W2SnS4Se2, Cl substituting for Se (next to 1 Sn and 2 W) in a sheet, 16.7% Cl; DFT-r2SCAN (remark: doubtful: the result may have an error that comes from the set-up or the analysis); avg. dopant–NN distance (3 neighbors) 2.669 angstrom
Ag₂Cr₂S₆Si in C2/m, P_S (3-fold site), substituted fraction x = 1/18; DFT-r2SCAN (remark: not the ground state); avg. dopant–NN distance (3 neighbors) 2.400 angstrom; ΔV/V (per-atom volumes) -3.777 %
Sb₅Se₈ in F-43m, S_Se (3-fold site), substituted fraction x = 1/32; DFT-r2SCAN; avg. dopant–NN distance (3 neighbors) 2.623 angstrom
palladium vanadium sulfide (Pd₃V₂S₈), P_S (3-fold site) in a sheet, P doping level: 12.5%; DFT-PBEsol (remark: doubtful: the cells may differ in a second way, such as a distortion that only some of them made, so their differences needn't come from the stated change); avg. dopant–NN distance (3 neighbors) 2.309 angstrom